Computed values

Calculations on Cl on C's site next to interstitial H in 4H-SiC (P63mc) (4H polytype, charge -1, spin 1/2, on the hexagonal site of C, about C1 symmetry, nucleus: Si with 4 C at 1.88 to 1.89 Å, 2.65 Å from the atom with the most spin) with DD-PBE0 on HSE06 geometries yield a Voronoi spin population of the atom of 0.055 electrons. Calculations on interstitial N in monoclinic HfO2 (P21/c) (charge +2, spin 1/2, about C1 symmetry, nucleus: Hf with 7 O at 2.03 to 2.43 Å, 3.28 Å from the atom with the most spin) with HSE06 yield a Voronoi spin population of the atom of 0.007 electrons, a site-projected net spin of p character (PAW sphere) of 0.001 electrons and a d contribution to the site's PAW-sphere spin magnetisation of 0.005 electrons. With HSE06, we obtain for the point defect Pd_Si in diamond cubic silicon (Fd-3m) (charge -1, spin 1/2, about C1 symmetry, nucleus: Si with 4 Si at 2.35 to 2.36 Å, 6.0 Å from the atom with the most spin) (remark: not the lowest state that a search found; the ground state is unsure) a Voronoi spin population of the atom of 0.031 electrons, a N_s↑ − N_s↓ in the atom's PAW sphere of 0.003 electrons, a site-projected net spin of p character (PAW sphere) of 0.012 electrons and a d contribution to the site's PAW-sphere spin magnetisation of 0.001 electrons. Calculations on As on Si's site next to interstitial F in α-quartz SiO2 (P3221) (charge -1, spin 1/2, about C1 symmetry, nucleus: Si with 4 O at 1.60 to 1.63 Å, 3.07 Å from the atom with the most spin) with r2SCAN on HSE06 geometries (remark: this charge is never the stable one) yield a Voronoi spin population of the atom of 0.006 electrons.